DFT results

According to HSE06+SOC, hole-type charge carriers in monoclinic strontium peroxide in C2/c has a highest power factor over relaxation time (600 K) of 39 ×10¹⁰ W/(m K² s) and a highest power factor over relaxation time (900 K) of 40 ×10¹⁰ W/(m K² s).